| formula | symmetry | case | theory | remark | result |
|---|---|---|---|---|---|
| protonolysis reaction TiHBr3(g) + H2(g) → TiH2Br2(g) + HBr(g) | - | - | collision-limit rate theory on PW6B95-D3(BJ)//ωB97X-D3(BJ) | the same calculation in ωB97M-V missed its lab check on rates; no saddle was found, and the real rate may be far lower | upper-bound log₁₀[k_∞(100 °C)/(cm³ molec⁻¹ s⁻¹)] -34.4; upper-bound log₁₀[k_∞(200 °C)/(cm³ molec⁻¹ s⁻¹)] -28.7; upper-bound log₁₀[k_∞(300 °C)/(cm³ molec⁻¹ s⁻¹)] -24.9; upper-bound log₁₀[k_∞(400 °C)/(cm³ molec⁻¹ s⁻¹)] -22.3 |
| zinc-blende GaSb | F-43m, No. 216 | vanadium dopant on a Ga site | r²SCAN+rVV10 | - | r_min(V–Sb), charge state q = 0 2.66 Å; off-center displacement of V (charge state 0) 0.14 Å; r_min(V–Sb), charge state q = -1 2.65 Å; off-center displacement of V (charge state -1) 0.09 Å |
| wurtzite AlN | P63mc, No. 186 | Si_{Al}–V_{Al}, charge +1, spin 3/2, about C1 symmetry, nucleus: N with 3 Al at 1.87 to 1.89 Å, with the most spin | PBEsol on HSE06 geometries | the ground state is unsure | ¹⁴N Fermi contact hyperfine constant 6.84 MHz; dipolar hyperfine coupling T of ¹⁴N (A∥ = A_iso + 2T) 10.7 MHz; quadrupolar coupling constant C_Q for nitrogen-14 4.76 MHz; spin-up minus spin-down electron count in the atom's Voronoi cell 0.730 electrons |
| Be-doped wurtzite Zn0.67Mg0.33O with Be on 4.17% of cation sites | - | stress-free, Zn30Mg16Be2O48 SQS supercell, one configuration | r²SCAN | not checked against measurements | cell length a 3.224 Å; c 5.137 Å |
| H diffusion along the Σ5 (210)[001] symmetric tilt grain boundary in fcc Au | - | - | r²SCAN | this method missed its lab check | energy barrier for interstitial hydrogen migration parallel to [001] 0.20 eV; energy barrier for interstitial hydrogen migration parallel to [1-20] 0.22 eV |
| amorphous oxide of In and Zn in the atomic ratio 2:1 | - | Zn atom (bonded to 4 O; 2.25 Å from the defect) at an O vacancy (charge +2; the missing O was bonded to 2 In and 2 Zn; nearest metals Zn at 2.0 Å, In at 2.2 Å, Zn at 2.3 Å, In at 2.4 Å and In at 3.6 Å) | LAK on r²SCAN geometries | such values missed their lab check; a learned potential made the glass; includes a lasting rearrangement of the glass | C_Q(⁶⁷Zn) -19.7 MHz |
| bare WC(0001), ending in W | - | ordered monolayer of the amine C12H27N (R-NH2 → RNH2*, R = dodecyl), 3.9 molecules/nm², 2 per cell | r²SCAN+rVV10 on rev-vdW-DF2 geometries | this kind of calculation missed its lab check; such changes were mostly too negative | coating-induced work function change -2.73 eV |
| zinc-blende GaP | F-43m, No. 216 | N_{P}–Si_{Ga}, charge 0, spin 1/2, about Cs symmetry, nucleus: Ga with 1 N at 2.14 Å and 3 P at 2.39 to 2.40 Å, 3.32 Å from the atom with the most spin, mean of 2 alike | PBEsol on HSE06 geometries | probably depends on the cell's size | spin-up minus spin-down electron count in the atom's Voronoi cell 0.071 electrons |
| P21/c ZrO2 with 6.25% of the cations replaced by Sr and 12.5% by Ta | - | stress-free, Zr26Ta4Sr2O64 SQS supercell, one configuration | GGA-PBEsol | not checked against measurements | computed bandgap energy (counting any defect levels) 3.45 eV |
| hydroxylated α-Al2O3(0001), with 15.3 bridging OH per nm² | - | band of the Al-O stretch of O bonded to two Al and Hf (mixed with the bend of CH bonded to two C; one mode per cell) at the reacting site after the step O-H* + Hf(MeCp)2Me(OMe) → O-Hf(MeCp)2(OMe)* + CH4, 1.4 nm² cell | r²SCAN+rVV10 | the product may have lower forms | mean internuclear distance r of the bonds taking part in the stretch 1.811 Å; Cartesian interatomic force constant along the bond 9.1 eV/Å²; share of the assigned vibration in the band 21 % |
| Ir | Fm-3m, No. 225 | random distribution of Ti on the Ir sublattice, defect-to-lattice-site ratio 5.8:100 | GGA-PBEsol | - | electronic density of states at the Fermi energy, N(E_F) 0.86 states/(eV atom) |
| amorphous In-Ga-Zn oxide (In:Ga:Zn = 1:3:6) | - | Zn atom (bonded to 4 O; 3.71 Å from the defect) at an O vacancy (charge +2; the missing O was bonded to 1 Ga and 3 Zn; nearest metals Zn at 2.3 Å, Zn at 2.5 Å, Zn at 2.6 Å, Ga at 2.8 Å and Zn at 3.2 Å) | HSE06 on r²SCAN geometries | such values missed their lab check; a learned potential made the glass; includes a lasting rearrangement of the glass | C_Q(⁶⁷Zn) -18.2 MHz |
| hydrolytic cleavage of the gallium–antimony bond of the GaSb model compound GaCl2(H2O)-SbH2 by H3O⁺ in aqueous acid | - | 3 additional explicit water molecules, 1 M etchant, hydrolysis | ωB97M-V/C-PCM//B3LYP-D4 | this method missed its lab check; the vibrations don't confirm a saddle; includes the metal's uptake of water; the metal may hold too few waters | Gibbs energy of the Ga–Sb cleavage transition state (TS2) at 25 °C measured from the reactants at infinite separation 48.9 kJ/mol |
| H2 on Al-terminated D0₂₃-ZrAl3(110) | - | - | detailed balance with unit sticking on optB88-vdW//rev-vdW-DF2 | the same calculation in rev-vdW-DF2 missed its lab check on binding energies | lg(k_des/s⁻¹) at T = 200 °C 11.3; lg(k_des/s⁻¹) at T = 300 °C 11.3; lg(k_des/s⁻¹) at T = 400 °C 11.2 |
| N on Si's site near the interface of pseudomorphic Si0.75Ge0.25 on Si(001) | - | 7.9 Å into the Si0.75Ge0.25 from interface 1, at a site bonded to 1 Ge + 3 Si, Fermi level at the VBM of Si0.75Ge0.25, against N2 molecules and Si | HSE | one site in one model; not checked against measurements | E^f (q = +1) 1.48 eV; E^f (q = 0) 1.63 eV; E^f (q = -1) 2.21 eV |
| dissociation of adsorbed cyclo[CH2CH2CH2CH2CH2CH] into cyclo[CH2CH2CH2CH2CHCH]* and H* on Pt(111) | - | - | rev-vdW-DF2 | - | TS C···H distance (bond cleavage) 1.61 Å; modulus of the imaginary harmonic frequency of the transition structure on a rigid slab 751 cm-1; total net Bader charge of the adsorbed species in the TS geometry 0.25 e; ΔZPE‡ (forward) -0.07 eV |